Calculated properties

Formula & Symmetry & Method & Remark & Hole eff. mass (directional harmonic avg.) [m₀] \\
\hline
MgO$_{2}$Zn & C2/m & r²SCAN & - & 1.067 \\
Hg$_{5}$MgS$_{6}$ & C222 & PBEsol+D3 & doubtful: the gap is so narrow that the bands may be inverted & 0.128 \\
Hf$_{3}$O$_{8}$Sn & P-4m2 & SCAN & doubtful & 1.835 \\
C$_{2}$H$_{8}$BrN & C2/m & vdW-DF & doubtful & 2.474 \\
Ga$_{2}$InSe$_{2}$Te & P3m1 & r2SCAN+D3(BJ) & - & 0.216 \\
Br$_{6}$PtSr & R-3 & MS0 & doubtful & 2.028 \\
Ca3ZrTi2O9 & P-3m1 & r²SCAN & - & 1.327 \\
BrF$_{6}$Na & R-3m & LDA & - & 1.397 \\